A Zn atom (bonded to 3 O and 1 H; to 4 O without the defect; 1.77 Å from the defect) at interstitial H (charge -1; as H on metal; nearest metals Ga at 1.6 Å, Zn at 1.8 Å, Zn at 2.9 Å, Zn at 3.2 Å and Zn at 3.3 Å) in InGaZnO₄ in the amorphous state was studied in r²SCAN (remark: such values missed their lab check; a learned potential made the glass; the structure isn't a minimum in HSE06; usually not the lowest form at this charge), where its C_Q(⁶⁷Zn) equals 35.6 MHz and its quadrupolar asymmetry equals 0.40.
A Zn atom (bonded to 5 O; 3.66 Å from the defect) at interstitial H (charge -1; as H on metal; nearest metals Zn at 1.6 Å, Zn at 1.8 Å, In at 2.2 Å, Zn at 2.6 Å and Zn at 3.4 Å) in In-Zn-O in the amorphous phase (In:Zn at. ratio 1:3) was studied in r²SCAN (remark: such values missed their lab check; a learned potential made the glass; usually not the lowest form at this charge; includes a lasting rearrangement of the glass), where its C_Q(⁶⁷Zn) equals -8.6 MHz and its quadrupolar asymmetry equals 0.47.
Within r2SCAN with semicore states, a Zn atom (bonded to 5 O at 2.00 to 2.27 Å) in amorphous InGaZnO_x (In/Ga/Zn molar ratio 1/1/2) (pristine, quenched model 4) (remark: such values missed their lab check; a learned potential made the glass) is found to have a C_Q(⁶⁷Zn) of -13.3 MHz.
A Zn atom (bonded to 4 O; 2.43 Å from the defect) at interstitial H (charge -1; as a hydroxyl; nearest metals Zn at 2.4 Å, Zn at 2.4 Å, Zn at 2.6 Å, Zn at 2.8 Å and Zn at 2.9 Å) in In-Zn-O in the amorphous phase (In:Zn at. ratio 1:5) was studied in HSE06 on r2SCAN geometries (remark: such values missed their lab check; a learned potential made the glass; it may ionize in a larger cell; metals trap two of the electrons, and in HSE06 such forms are almost never as stable as charge +1; includes a lasting rearrangement of the glass), where its C_Q(⁶⁷Zn) equals 14.0 MHz.
Within r2SCAN with semicore states, a Zn atom (bonded to 4 O at 1.94 to 2.05 Å) in amorphous InGaZnO_x (In/Ga/Zn molar ratio 2/1/1) (pristine, quenched model 4) (remark: such values missed their lab check; a learned potential made the glass) is found to have a C_Q(⁶⁷Zn) of 24.8 MHz.
Within r²SCAN, a Zn atom (bonded to 4 O; 3.77 Å from the defect) at an O vacancy (charge 0; the missing O was bonded to 1 In, 1 Ga and 1 Zn; nearest metals Ga at 1.6 Å, Zn at 1.8 Å, In at 2.0 Å, Zn at 3.4 Å and Ga at 3.5 Å) in amorphous InGaZnO_x (In/Ga/Zn molar ratio 1/2/1) (remark: such values missed their lab check; a learned potential made the glass) is found to have a C_Q(⁶⁷Zn) of 19.5 MHz and a quadrupolar asymmetry of 0.87.
Within HSE06 on r2SCAN geometries, a Zn atom (bonded to 4 O; 2.78 Å from the defect) at an O vacancy holding one H (charge -1; as H on metal; the missing O was bonded to 1 Ga and 2 Zn; nearest metals In at 1.6 Å, In at 1.8 Å, Zn at 1.9 Å, Zn at 3.5 Å and In at 3.6 Å) in amorphous InGaZnO_x (In/Ga/Zn molar ratio 5/1/3) (remark: such values missed their lab check; a learned potential made the glass; it may ionize in a larger cell; metals trap two of the electrons, and in HSE06 such forms are almost never as stable as charge +1) is found to have a C_Q(⁶⁷Zn) of 26.0 MHz.
A Zn atom (bonded to 4 O; 3.68 Å from the defect) at an O vacancy (charge +2; the missing O was bonded to 4 In; nearest metals In at 1.8 Å, In at 2.2 Å, In at 2.2 Å, In at 2.8 Å and In at 3.6 Å) in amorphous InGaZnO_x (In/Ga/Zn molar ratio 5/1/6) was studied in r²SCAN (remark: such values missed their lab check; a learned potential made the glass; includes a lasting rearrangement of the glass), where its C_Q(⁶⁷Zn) equals 21.9 MHz and its quadrupolar asymmetry equals 0.82.
A Zn atom (bonded to 4 O; 2.87 Å from the defect) at an O vacancy holding one H (charge -1; as H on metal; the missing O was bonded to 3 In and 1 Zn; nearest metals In at 1.7 Å, In at 2.3 Å, In at 2.5 Å, In at 2.5 Å and Zn at 3.5 Å) in In-Zn-O in the amorphous phase (In:Zn at. ratio 1:1) was studied in HSE06 on r2SCAN geometries (remark: such values missed their lab check; a learned potential made the glass; it may ionize in a larger cell; metals trap two of the electrons, and in HSE06 such forms are almost never as stable as charge +1), where its C_Q(⁶⁷Zn) equals 29.4 MHz.
A Zn atom (bonded to 4 O; 3.30 Å from the defect) at an O vacancy (charge 0; the missing O was bonded to 1 Ga and 3 Zn; nearest metals Zn at 1.4 Å, Zn at 1.6 Å, Zn at 2.0 Å, Ga at 2.5 Å and Zn at 2.9 Å) in amorphous InGaZnO_x (In/Ga/Zn molar ratio 1/3/6) was studied in HSE06 on r2SCAN geometries (remark: such values missed their lab check; a learned potential made the glass), where its C_Q(⁶⁷Zn) equals 18.4 MHz.
A Zn atom (bonded to 4 O; 3.43 Å from the defect) at an O vacancy holding two H (charge +2; as one H on metal and a hydroxyl; the missing O was bonded to 1 Ga and 2 Zn; nearest metals Ga at 1.8 Å, Zn at 1.9 Å, Zn at 2.9 Å, Ga at 3.3 Å and Zn at 3.4 Å) in amorphous InGaZnO_x (In/Ga/Zn molar ratio 1/1/4) was studied in HSE06 on r2SCAN geometries (remark: such values missed their lab check; a learned potential made the glass), where its C_Q(⁶⁷Zn) equals -17.5 MHz.
Within r²SCAN, a Zn atom (with a share of the trapped electrons; neighbours O at 1.98, 2.04 and 2.05 Å; nearest metal Ga at 2.38 Å; 3.55 Å from the defect) at interstitial H (charge -1; as a hydroxyl; nearest metals Zn at 2.4 Å, Ga at 2.5 Å, Zn at 2.5 Å, Zn at 2.5 Å and Ga at 3.0 Å) in Ga-Zn-O in the amorphous phase (Ga:Zn at. ratio 1:2) (remark: such values missed their lab check; a learned potential made the glass; metals trap two of the electrons, and in HSE06 such forms are almost never as stable as charge +1) is found to have a C_Q(⁶⁷Zn) of -22.5 MHz and a quadrupolar asymmetry of 0.65.
Within HSE06 on r2SCAN geometries, a Zn atom (bonded to 4 O; 2.81 Å from the defect) at an O vacancy holding one H (charge +1; as H on metal; the missing O was bonded to 1 Ga and 2 Zn; nearest metals Ga at 1.9 Å, Zn at 2.0 Å, Zn at 2.6 Å, Zn at 2.8 Å and Zn at 2.9 Å) in amorphous Ga-Zn oxide (Ga:Zn = 1:5) (remark: such values missed their lab check; a learned potential made the glass; includes a lasting rearrangement of the glass) is found to have a C_Q(⁶⁷Zn) of 13.9 MHz.
A Zn atom (neighbours O at 1.95, 1.96, 2.00 and 2.08 Å; nearest metal Zn at 2.97 Å; 2.32 Å from the defect) at interstitial H (charge +1; as a hydroxyl; nearest metals Zn at 2.3 Å, Zn at 2.3 Å, In at 2.6 Å, In at 2.9 Å and In at 3.0 Å) in amorphous InGaZnO_x (In/Ga/Zn molar ratio 3/1/2) was studied in HSE06 on r2SCAN geometries (remark: such values missed their lab check; a learned potential made the glass), where its C_Q(⁶⁷Zn) equals 27.8 MHz and its quadrupolar asymmetry equals 0.20.
A Zn atom (bonded to 4 O; 3.58 Å from the defect) at interstitial H (charge -1; as H on metal; nearest metals Zn at 1.6 Å, In at 2.0 Å, Zn at 2.3 Å, Zn at 2.8 Å and In at 3.3 Å) in In-Zn-O in the amorphous phase (In:Zn at. ratio 1:2) was studied in LAK on r2SCAN geometries (remark: such values missed their lab check; a learned potential made the glass; usually not the lowest form at this charge), where its C_Q(⁶⁷Zn) equals 24.0 MHz.
Within HSE06 on r2SCAN geometries, a Zn atom (bonded to 4 O; 3.37 Å from the defect) at an O vacancy holding one H (charge +1; as H on metal; the missing O was bonded to 1 In and 2 Ga; nearest metals Ga at 1.8 Å, In at 2.1 Å, Ga at 2.8 Å, Ga at 3.2 Å and Ga at 3.2 Å) in amorphous InGaZnO_x (In/Ga/Zn molar ratio 1/3/2) (remark: such values missed their lab check; a learned potential made the glass) is found to have a C_Q(⁶⁷Zn) of 21.1 MHz.
Within LAK on r2SCAN geometries, a Zn atom (bonded to 5 O; to 4 O without the defect; 3.79 Å from the defect) at an O vacancy holding one H (charge -1; as H on metal; the missing O was bonded to 1 In, 1 Ga and 1 Zn; nearest metals Zn at 1.8 Å, In at 1.8 Å, In at 2.8 Å, In at 2.9 Å and Ga at 3.1 Å) in amorphous In-Ga-Zn oxide (In:Ga:Zn = 4:2:3) (remark: such values missed their lab check; a learned potential made the glass; metals trap two of the electrons, and in HSE06 such forms are almost never as stable as charge +1) is found to have a C_Q(⁶⁷Zn) of 14.4 MHz.
Within r²SCAN, a Zn atom (bonded to 4 O at 1.91 to 2.06 Å) in amorphous InGaZnO_x (In/Ga/Zn molar ratio 2/2/1) (pristine, quenched model 5) (remark: such values missed their lab check; a learned potential made the glass) is found to have a C_Q(⁶⁷Zn) of 14.9 MHz and a quadrupolar asymmetry of 0.46.
A Zn atom (bonded to 4 O; 2.74 Å from the defect) at interstitial H (charge +1; as a hydroxyl; nearest metals Zn at 2.3 Å, Zn at 2.3 Å, Zn at 2.7 Å, Zn at 2.7 Å and Ga at 2.8 Å) in amorphous In-Ga-Zn oxide (In:Ga:Zn = 2:1:3) was studied in r²SCAN (remark: such values missed their lab check; a learned potential made the glass), where its C_Q(⁶⁷Zn) equals -16.7 MHz and its quadrupolar asymmetry equals 0.23.
Within r2SCAN with semicore states, a Zn atom (bonded to 4 O at 1.89 to 2.06 Å) in amorphous Ga-Zn oxide (Ga:Zn = 2:1) (defect-free, quenched sample 2) (remark: such values missed their lab check; a learned potential made the glass) is found to have a C_Q(⁶⁷Zn) of 23.2 MHz.
A Zn atom (bonded to 4 O; 3.66 Å from the defect) at interstitial H (charge +1; as a hydroxyl; nearest metals Ga at 2.4 Å, Ga at 2.7 Å, In at 2.7 Å, Zn at 2.8 Å and Ga at 2.9 Å) in amorphous InGaZnO_x (In/Ga/Zn molar ratio 2/3/1) was studied in LAK on r2SCAN geometries (remark: such values missed their lab check; a learned potential made the glass), where its C_Q(⁶⁷Zn) equals 15.6 MHz.